[r²SCAN] Ba4CaZn5 in P4/mmm: volume-specific absorption cross-section σ_abs/V of a small sphere in H₂O (400–700 nm) = 38 μm²/μm³, volume-specific absorption cross-section σ_abs/V of a small sphere in H₂O (700–1350 nm) = 7.2 μm²/μm³